Calculated properties

compound & case & method & remark & Arrhenius activation energy of the surface reaction starting from the adsorbed state at 250 °C [eV] & log10 of the first-order rate constant for reaction of the adsorbed species, in s⁻¹, at 250 °C & log k$_{b}$ (base 10, backward reaction, s⁻¹) at 250 °C & log10 of the reaction probability per surface collision at 250 °C \\
\hline
model SiOCH: methylated a-SiO$_{2}$, 2.8 Si-CH$_{3}$ nm⁻², 1.4 OH nm⁻² & reaction O-H* + SiMe2(NMe2)2 → O-SiMe2(NMe2)* + HNMe2 (SiMe2(NMe2)2 = bis(dimethylamino)dimethylsilane), 1.45 nm² cell, gas at 10 Pa & transition-state theory on ωB97M-V//r²SCAN+rVV10 & r2SCAN+rVV10 missed its lab check on sticking probabilities; one patch of a glass that a learned potential made; the slab may have a lower form & 0.56 & 5.7 & -0.7 & -4.8 \\